Calculated properties

Within rev-vdW-DF2, the band of the twist of CH2 bonded to two C (mixed with the wag of CH2 bonded to C and Si; one mode per cell) at the reacting site after the step O-H* + Si(nPr)(OMe)3 → O-Si(nPr)(OMe)2* + MeOH on SiO2(101) (α-cristobalite, 4.9 single silanols/nm²) (computational cell 1.6 nm² in area) (remark: such values missed their lab check in r2SCAN+rVV10; the product may have lower forms) is found to have a harmonic vibrational frequency of 1281 cm-1.
The band of the bend of OH bonded to Hf (one mode per cell) at the reacting site before the step OH* + EtSH → SEt* + H2O on (-111) facet of monoclinic HfO2 hydroxylated to 2.3 terminal and 2.3 bridging OH sites per nm² (computational cell 1.3 nm² in area) was studied in DFT-PBEsol (remark: such values missed their lab check in r2SCAN+rVV10), where its harmonic vibrational frequency equals 685 cm-1.